DFT results

## Ca₅Zn₄Ge(1 1 0) (space group P4/mmm), thickness t = 10.1 Å
HSE results
remark: doubtful: it includes the strain energy of another functional's geometry
surface energy: 0.66 J/m²

## Ta2NbWC3 (space group R3m), (11-20) surface, 6.2 Å film
GGA-PBEsol results
surface energy: 3.51 J/m²

## Ba4PbAt4 (space group C2/m), (110) surface, 9.6 Å film
N12-SX results
remark: doubtful: it includes the strain energy of another functional's geometry
surface energy: 0.34 J/m²

## Be₂Zn₃Se₅(11-20) (space group R3m), thickness t = 7.7 Å
HSE results
surface energy: 0.32 J/m²

## BaVRuO₆(11-20) (space group P312), thickness t = 7.7 Å
GGA-PBEsol results
remark: not the ground state
surface energy: 0.30 J/m²

## Sc₄Ir₃(0001) (space group R-3m), thickness t = 7.3 Å
PET-OMat-S (machine-learned potential) results
surface energy: 0.98 J/m²

## CaAu₂Zn₅(0 1 0) (space group Immm), thickness t = 11.1 Å
HSE results
remark: doubtful: it includes the strain energy of another functional's geometry
surface energy: 0.87 J/m²

## Pd₂Cu₂Sn(0 1 0) (space group C2/m), thickness t = 8.0 Å
r²SCAN results
surface energy: 1.33 J/m²